Computed values

Task: estimate the DFT (r2SCAN) result for Ti in place of Al at the Σ = 9 (221) symmetric tilt grain boundary (tilt axis [1-10]) in CsCl-type NiAl (solute on the roomiest Al site, 0.74 nm² of boundary per solute atom) (remark: not checked against measurements).
Answer: segregation energy relative to a substitutional site in bulk NiAl (negative = favorable segregation) -0.08 eV